First-principles data

According to ωB97M-V//ωB97X-D3(BJ), the gas-phase dissociative electron attachment e⁻ + Mo(NtBu) → Mo + NtBu⁻ (remark: not checked against measurements; unsure, as CCSD(T) disagrees; a ground state's spin is unsure) has a thermochemical onset at 0 K of 3.05 eV.
At the transition-state theory on optB88-vdW//r²SCAN+rVV10 level, the reaction N-H* + HfCpCl3 → N-Hf(C5H5)Cl2* + HCl (HfCpCl3 = trichloro(cyclopentadienyl)hafnium) on amorphous Si3N4 with 4.3 NH2 and 4.3 NH per nm² (1.16 nm² cell, gas at 10 Pa) (remark: r2SCAN+rVV10 missed its lab check on sticking probabilities; its edge-sharing tetrahedra may be unusually reactive; one patch of a glass that a learned potential made; the slab has a lower form) shows an Arrhenius activation energy E<sub>a</sub> with the adsorbed state as initial state, T = 250 °C of 0.72 eV, a log10 of the rate constant from the adsorbed state in s⁻¹ at 250 °C of 5.2 and a base-10 logarithm of the reactive sticking coefficient, 250 °C of -1.5.
At the r²SCAN+rVV10//rev-vdW-DF2 level, loss of the CF<sub>3</sub>C(O)CC(CF<sub>3</sub>)O ligand from Ir(CF<sub>3</sub>C(O)CC(CF<sub>3</sub>)O)* to the Ir(111) surface, leaving Ir* (remark: the same calculation in rev-vdW-DF2 missed its lab check) shows a reaction barrier measured from the adsorbed reactant of 1.10 eV.
At the PBEsol level, wurtzite AlN with La on 16.7% of the cation sites, with the dopants filling whole columns along c (stress-free, Al40La8N48 cell) shows an open-circuit longitudinal sound velocity along the c axis of 9.13 km s⁻¹.
According to a mean-field microkinetic model on rev-vdW-DF2 (worse than guessing on published processes), thermal ALD of CoSi2 on Si-terminated CoSi2(111) from CoCp(CO)2, then SiH4 (doses: 10 Pa for 2 s then 100 Pa for 10 s, with 5 s purges) (remark: this model missed its lab check; growth from the precursor alone may be false; the model has no sink for the precursor's carbon, so any that stays limits growth; no growth of CoSi2, with solid C favoured; that may be false, as this functional puts deposition too far uphill) has a net areal density of Co atoms added per cycle at 400 °C of 0.047 atoms/nm² and a net areal density of Si atoms added per cycle at 400 °C of 0.093 atoms/nm².
At the transition-state theory on CCSD(T)//PBE0-D3(BJ) level, the gas-phase reaction SbH2(OtBu) → SbH2(OH) + Me2C=CH2 (remark: not checked against measurements) shows a log10 of the high-pressure-limit rate constant in s⁻¹ at 200 °C of -12.8, a log10 of the high-pressure-limit rate constant in s⁻¹ at 300 °C of -8.2 and a log10 of the high-pressure-limit rate constant in s⁻¹ at 400 °C of -4.9.
According to ωB97M-V/C-PCM//B3LYP-D4, the aqueous cleavage of the Mo-O bond of MoO2(OH)-OMoO2OH (a cluster model of MoO3) by HCl (3 further explicit waters, etchant at 1 mol/L, its parts already together, a path on which the metal first binds the new group) (remark: this method missed its lab check; the metal has fewer neighbors than in many solids, so may react far more easily than its film; the metal may hold too few waters; ωB97M-V's barriers on metals are below measured ones; forms with a further bridge, which can be much lower, were left out) has a maximum Gibbs energy rise from the reactants or any minimum to a later transition state at 25 °C of 104.0 kJ mol⁻¹ and a log₁₀(k<sub>TST</sub>/s⁻¹) per bond (25 °C, [preassociated etchant] = 1 M) of -5.4.
At the transition-state theory on PBE0-D3(BJ) level, the gas-phase reaction ZnH2 + H2O → ZnH(OH) + H2 (remark: not checked against measurements; the barrier from the reactants' complex may be much higher) shows a lg(k′/s⁻¹) at 200 °C and 100 Pa coreactant partial pressure, pseudo-first-order of -2.7, a lg(k′/s⁻¹) at 300 °C and 100 Pa coreactant partial pressure, pseudo-first-order of -1.5 and a lg(k′/s⁻¹) at 400 °C and 100 Pa coreactant partial pressure, pseudo-first-order of -0.6.
According to r²SCAN+rVV10, the reaction La* + F* + C2H6(g) → La(C2H5)* + HF(g) at a top La atom (originally bonded to 9 F) on (0001) surface of LaF<sub>3</sub> (surface unit cell of 1.33 nm²) (remark: not checked against measurements) has a reaction energy ΔE for taking up the ligand of 3.00 eV.
According to HSE06, Zn hopping between interstitial positions in α-quartz SiO<sub>2</sub> (path: the lowest for long-range travel along one line, charge +2) (remark: not checked against measurements) has a minimum eigenvalue of ΔP<sub>ij</sub> = P<sub>ij</sub>(saddle) − ⟨P<sub>ij</sub>(ground state)⟩, averaged over orientations, P being the elastic dipole tensor (positive for expansion) of -2.6 eV, an intermediate principal component of the activation elastic dipole, saddle point minus orientation-averaged ground state (positive if it expands the crystal) of -1.8 eV and a max. principal value of the migration dipole tensor, transition state minus orientational average of the ground state (> 0 for expansion) of 1.9 eV.
According to HSE06-D3(BJ)//r²SCAN+rVV10, tetrakis(dimethylamido)hafnium adsorbed on a full inhibitor layer of acetic acid (bound by AcOH + OH* → C2H3O2* + H2O; 5.7 per nm²) on wurtzite CoO(0001) with 5.7 bridging OH per nm² (a model of cobalt's native oxide) (1.40 nm² cell) (remark: not checked against measurements) has a molecular E<sub>ads</sub>, negative for exothermic adsorption of -0.53 eV.
According to harmonic transition-state theory on RPBE//rev-vdW-DF2, the dissociation of cyclo[C(CH<sub>3</sub>)(SiCl)CHCHCHCH]* into cyclo[C(CH<sub>3</sub>)(Si)CHCHCHCH]* and Cl* on the Si-terminated PtSi(011) surface (axes b < a < c) has a base-10 logarithm of the per-site reverse rate constant in s⁻¹ at 300 °C and unit coverages of 5.1.
According to r²SCAN, H at an interstitial site adjacent to Hf-site La in monoclinic HfO<sub>2</sub> (spin-polarized, total moment 1 μB at charge state +1 and 0 μB at charge state 0, not the lowest-energy structure but a metastable one at charge state 0) (remark: one charge would lose its carrier to a band; such values missed their lab check) has an effective phonon energy ħΩ in charge state +1, along the +1/0 configuration coordinate of 20 meV, a relaxation energy in charge state 0, from the equilibrium geometry of charge state +1 of 1.18 eV, a S (q = 0, from the q = +1 geometry) of 37, an effective phonon energy ħΩ in charge state 0, along the +1/0 configuration coordinate of 27 meV and an emission linewidth at 0 K for electron capture by the +1 charge state of 0.56 eV.
At the LC-ωPBE-D3(BJ)/SMD//B3LYP-D4 with no outer waters level, the aqueous conversion of [Mg(C2H6O7P2)(H2O)4] (octahedral, singlet, ligand bound by 2 phosphoryl O, protonated at alcohol O and phosphoryl O ×2) to [Mg(C2H6O7P2)(H2O)3] (octahedral, singlet, ligand bound by 1 alcohol OH and 2 phosphoryl O, protonated at coordinated alcohol O and phosphoryl O ×2) (balanced by liquid water; ligand, in any protonation state: 1-hydroxyethane-1,1-diphosphonate) (remark: not checked against measurements) shows a change in standard Gibbs free energy at 25 °C of 2.0 kJ mol⁻¹.
At the HSE06 level, Pt at an interstitial site in ordered Hf<sub>0.5</sub>Zr<sub>0.5</sub>O<sub>2</sub> (Pc) (alloy with ordered site occupancies, in the most stable geometry found along its diffusion pathway) (remark: a rival form or path lies close; not checked against measurements) shows a lowest eigenvalue of the elastic dipole tensor in charge state 0 (positive for lattice expansion) of 23.2 eV, a second-largest principal component of the elastic dipole tensor for charge state 0 (positive if the defect expands the lattice) of 30.4 eV and a largest principal value of the elastic dipole tensor in charge state 0 (positive for lattice expansion) of 36.0 eV.
At the LDA level, a parallel bilayer of BN in Ab Bc stacking (at -4% biaxial strain, sites lettered from the bottom, anions in capitals) (remark: not checked against measurements) shows an interlayer spacing d (between the facing atomic planes) of 3.223 Å, an electrostatic potential difference (vacuum above minus vacuum below) of 122.1 mV, an interlayer shear mode (SM) frequency for rigid layers of 35.0 1/cm, a rigid-layer compressional mode frequency of 81.4 1/cm and a difference in mean electrostatic potential at the atomic sites (upper layer minus lower) of 119.0 mV.
At the RPBE//rev-vdW-DF2 level, the elementary step CH<sub>2</sub>CH* + O* → CH<sub>2</sub>C* + OH* on Ru(0001) (remark: not checked against measurements) shows an energy change of the surface reaction, each species adsorbed on its own of 0.18 eV.
According to optB88-vdW//rev-vdW-DF2, AlH3(N(CH3)3) adsorbed on Al-terminated RuAl(100) precovered with 1.9 tmm per nm² (1.07 nm² cell, tmm: trimethylenemethane) (remark: the same calculation in rev-vdW-DF2 missed its lab check on clean surfaces) has a binding energy to the surface (negative if bound) of -2.17 eV and a change in adsorption energy relative to the clean surface (positive = weaker binding) of -0.09 eV.
At the transition-state theory on HSE06-D3(BJ)//r²SCAN+rVV10 level, the reaction Si-H* + MoCl5 → Si-Cl* + MoHCl4 (ligand's swap with surface hydrogen) on Si(100) (2×1) surface with two H per dimer, one on each dimer atom (surface cell area 1.18 nm²) (remark: not checked against measurements) shows a log10(rate/s⁻¹) per free site from the gas at 1 Torr, 200 °C of 2.6, a log10(rate/s⁻¹) per free site from the gas at 1 Torr, 300 °C of 2.2, a log10(rate/s⁻¹) per free site from the gas at 1 Torr, 400 °C of 1.9, a common logarithm of the rate constant in s⁻¹ for the adsorbed reactant to cross the barrier at 100 °C of 2.8, a common logarithm of the rate constant in s⁻¹ for the adsorbed reactant to cross the barrier at 200 °C of 4.8 and a common logarithm of the rate constant in s⁻¹ for the adsorbed reactant to cross the barrier at 300 °C of 6.1.
According to PBEsol, a rutile cell of 8 TiO<sub>2</sub> formula units with 2 Ti replaced with Al and 1 O atom removed (lowest arrangement found, (101) film strained 50% of the way to the lattice of RuO2, space group P1) (remark: not checked against measurements) has a total-energy difference (strained minus stress-free cell) of 1.2 meV per formula unit, a ½(σ<sub>11</sub> + σ<sub>22</sub>) in the film plane (positive when tensile) of -1.1 GPa, a basal-parameter misfit strain imposed on the film plane (+ tensile, − compressive) of -0.90 % and an ε<sub>in</sub>-plane imposed through lattice constant c (tensile strain positive) of 2.48 %.
At the RPBE + dilute-defect thermodynamics level, Al vacancy in Al2Sc (Fd-3m) (remark: not checked against measurements) shows an effective E<sub>f</sub> of the defect in stoichiometric material at low T of 1.39 eV.
At the one-shot HSE06 on r²SCAN+rVV10 orbitals and geometries level, a free-standing θ-Al<sub>2</sub>O<sub>3</sub>(100) slab (C2/m) with 6 cation layers (indices based on a 11.8 × 2.9 × 5.6 Å unit cell, 2×1 supercell, coverage of 2 HF per 33 Å² on each side) (remark: not checked against measurements) shows a surface formation energy (mean of both faces, relative to the crystal and free HF at 0 K) of -0.36 J/m^2, an excess energy over the bulk corundum-type α phase (space group R-3c) and isolated HF at 0 K of -15.3 meV per cation, an energy of the crystal that it was cut from relative to the bulk α (corundum, R-3c) phase of 45.1 meV per cation and an E<sub>ads</sub> per HF on the clean slab (negative if exothermic) of -1.049 eV.
At the r²SCAN level, Al on Pt's site paired with one Pt vacancy in PtAl2 (Fm-3m) (remark: this method missed its lab check on diffusion in compounds) shows an effective formation energy at 300 °C and exact stoichiometry of 3.16 eV.
At the CCSD(T)//ωB97X-D3(BJ) level, the dissociative attachment process e + WSF → F⁻ + WS in the gas phase (remark: not checked against measurements; a ground state's spin is unsure) shows a thermochemical onset at 0 K of 2.54 eV.
According to ωB97M-V//ωB97X-D3(BJ), the gas-phase dissociation Zr(OMe)3(SMe)⁺ → Zr(OMe)2(SMe)⁺ + OCH3 (remark: not checked against measurements) has a dissociation energy D_0 of 3.01 eV.
At the r²SCAN level, an In atom (bonded to 6 O; 2.91 Å from the defect) at interstitial H (charge +1; as a hydroxyl; nearest metals In at 2.7 Å, Ga at 2.9 Å, In at 2.9 Å, Ga at 3.2 Å and Ga at 3.3 Å) in amorphous mixed oxide of indium, gallium and zinc in the atomic proportions 1:2:1 (remark: such values missed their lab check, which had only other elements; a learned potential made the glass; includes a lasting rearrangement of the glass) shows a ¹¹⁵In quadrupolar coupling constant C_Q of -150 MHz and a quadrupole asymmetry parameter η of 0.59.
At the LAK + Boltzmann transport with a constant relaxation time level, YNi<sub>4</sub>B (P6/mmm) (cell and coordinates from the r²SCAN meta-GGA) (remark: the same calculation in r2SCAN missed its lab check on Hall coefficients for a constant mean free path; a component's sign depends on the scattering that is assumed; so anisotropic that a polycrystal's value can lie far from the mean) shows an initial slope dρ_H/dB of the ordinary Hall resistivity for B ∥ a at 295 K (negative if electron-like) of 2.16 ×10⁻¹⁰ m³/C, a low-field ordinary Hall coeff. (295 K, B ∥ c, n-type negative) of 2.25 ×10⁻¹⁰ m³/C and an orientation-averaged normal Hall coefficient at 295 K (low field, negative for n-type conduction) of 2.19 ×10⁻¹⁰ m³/C.
According to r²SCAN+rVV10, the removal of one surface atom as NH3(g) on AlN(10-10), with one OH on each top Al and one H on each top N, after adsorbing 4.3 HF per nm² (surface unit cell of 0.93 nm²) (remark: not checked against measurements; a rebuilt layer, which a real surface needn't reach; an upper bound; the starting surface has a lower form) has an energy required for removal at the least strongly held site found, any ligands being taken from the surface of 0.59 eV.
According to r²SCAN+rVV10, the 180° ferroelectric domain wall parallel to (010) in the polar orthorhombic (Pca2_1) phase of ZrO<sub>2</sub> (with the tetragonal pattern kept and the polar layers in register) has a mean Zr bond length inside a domain of 2.160 Å, an average zirconium bond length at the domain wall of 2.178 Å and a d<sub>mean</sub>(Zr) at the domain-wall-motion transition state of 2.165 Å.
At the r²SCAN level, missing O atom near the interface of amorphous ZrO<sub>2</sub> with amorphous Al<sub>2</sub>O<sub>3</sub> (at a depth of 1.8 Å in amorphous ZrO<sub>2</sub> from interface 1, 4-fold coordinated by Zr) (remark: one site in one model; shallow levels aren't counted; a lower structure may be missing) shows a q(E<sub>F</sub> = E<sub>VBM</sub>), a-ZrO<sub>2</sub> of 2 e and a q(E<sub>F</sub> = E<sub>CBM</sub>), a-ZrO<sub>2</sub> of 0.00 e.
According to HSE06 + Boltzmann transport with a constant mean free path, CsCl-type LiHg (Pm-3m) (cell and coordinates from the r²SCAN meta-GGA) (remark: not checked against measurements) has an orbital MR (B ⊥ I, Bλ = 100 T nm, three-axis average) of 0.40 %, an orbital MR (B ⊥ I, Bλ = 1000 T nm, three-axis average) of 18 %, a longitudinal orbital magnetoresistance Δρ/ρ at Bℓ = 100 T nm, averaged over three axes of 0.15 % and a longitudinal orbital magnetoresistance Δρ/ρ at Bℓ = 1000 T nm, averaged over three axes of 5.9 %.
According to r²SCAN, an O atom (bonded to 2 In and 2 Zn; 3.47 Å from the defect) at an O vacancy holding one H (charge +1; as H on metal; the missing O was bonded to 2 Ga and 1 Zn; nearest metals Ga at 1.9 Å, Zn at 1.9 Å, Ga at 2.4 Å, Ga at 2.4 Å and Ga at 3.4 Å) in amorphous mixed oxide of indium, gallium and zinc in the atomic proportions 2:1:1 (remark: such values missed their lab check; a learned potential made the glass; the sign means little, as η is near 1) has a ¹⁷O NMR quadrupolar coupling parameter C_Q of 1.20 MHz and a quadrupole asymmetry parameter η of 0.93.